[rSCAN] Hf2S (dihafnium sulfide) (space group P63/mmc), biaxially strained by +1.5% in the (0001) plane: volume = 19.7 Å³ per atom
[DFT-PBEsol] KRbH2F4 (space group I422): bulk modulus = 26 GPa
[DFT-HSE06] Al1 Pd1 Rh2 (space group P4/mmm): elastic constant C13 = 205.7 GPa, elastic constant C33 = 258.7 GPa, elastic constant C44 = 138.3 GPa, Poisson's ratio (Hill average) = 0.337, longitudinal speed of sound in a polycrystal = 5.699 km/s, transverse speed of sound in a polycrystal = 2.829 km/s
[HSE06+D3] Ga2Br4ICl (space group Cm): volume = 29.4 Å³ per atom
[DFT-PBEsol] NbNiSi2 (space group P4/nmm): energy of formation = -0.66 eV per atom
[DFT-r2SCAN] Au2HgSnS3Te (space group Cm): density = 7.184 g/cm³, mean distance to the nearest neighbour = 2.437 Å, lattice constant a = 8.801 Å, lattice constant b = 8.116 Å, lattice constant c = 7.402 Å, β of the conventional cell = 125.0 °
[DFT-r2SCAN] Ba1 Cu3 O4 (space group Cmmm) (remark: doubtful: two programs disagree under PBEsol): longest distance from Cu to its first shell of neighbours = 1.937 Å
[DFT-r2SCAN] Ac1 O6 Sc1 Te1 (space group P312) (remark: without LO-TO splitting): top optical phonon = 699 cm⁻¹
[vdW-DF2] Al1 In1 O6 Y2 (space group Cm): energy of mixing from YInO3 and YAlO3 in the P63cm structure = -4.306 meV/atom
[DFT-PBEsol] Sr2Li2AsPO8 (space group Amm2): lowest optical phonon at the zone centre (negative if imaginary) = -108.1 cm⁻¹, mean electronic relative permittivity = 2.893, long-wavelength refractive index (mean over directions) = 1.701
[DFT-PBEsol] Be1 Hg2 Te4 Zn1 (space group R3m), biaxially strained by -1.2% in the (10-10) plane: energy relative to the unstrained cell = 2.165 meV/atom, mean in-plane stress, positive in tension = -0.982 GPa
[r2SCAN+rVV10] S1 Sb4 Se1 Te4 (space group P2/m): density = 6.048 g/cm³, mean distance to the nearest neighbour = 2.957 Å, lattice constant a = 7.240 Å, lattice constant b = 4.176 Å, lattice constant c = 10.35 Å, β of the conventional cell = 103.5 °
[DFT (LDA)] Bi1 Sb1 Sn1 Zn1 (space group R3m) (remark: without LO-TO splitting): top optical phonon = 190 cm⁻¹
[DFT (LDA)] Ag5 Sr1 (space group F-43m), under 1.5 GPa pressure: density of states within about 0.2 eV of the Fermi level = 0.503 states/eV per atom
[DFT-r2SCAN] ordered Cs0.4Li0.6I (space group C2/m), under 4 GPa pressure: volume = 32.4 Å³ per atom
[PET-MAD-S 1.6 (machine-learned potential)] Ga2 La1 (space group I41/amd) (remark: without LO-TO splitting): top optical phonon = 215 cm⁻¹
[DFT-HSE06] Mn2 Pt3 (space group I4/mmm) (remark: not the ground state): net moment = 1.89 μB per atom
[optB88-vdW] Cu4 Sn1 (space group I4/m), biaxially strained by +1.6% in the (001) plane: volume = 14.1 Å³ per atom
[MS-PBEl] BaSrPt2Ge6 (space group Amm2): density of states within about 0.2 eV of the Fermi level = 0.317 states/eV per atom
[DFT-HSE06] Zn6SeSTe4 (space group I222), -2.4% biaxial strain in the (010) plane, other dimensions held: mean distance to the nearest neighbour = 2.526 Å, shortest distance from S to its first shell of neighbours = 2.416 Å, longest distance from S to its first shell of neighbours = 2.416 Å
[DFT-r2SCAN] TiCu7 (space group Fm-3m): density of states within about 0.2 eV of the Fermi level = 0.670 states/eV per atom, spin polarisation near the Fermi level = 56.79 %, largest spin moment on one atom = 0.731 μB
[DFT-HSE06] BaTa2O6 (barium metatantalate) (space group P-31m): theoretical band gap = 5.99 eV [measured: BaTa2O6 (orthorhombic): band gap 4.1 eV]
[DFT-r2SCAN] Cu3 Ir4 (space group R3), under 10 GPa pressure: change in volume = -3.354 %
[DFT-PBEsol] Sb1 Sr1 Zn1 (space group C2/m): energy of formation = -0.65 eV per atom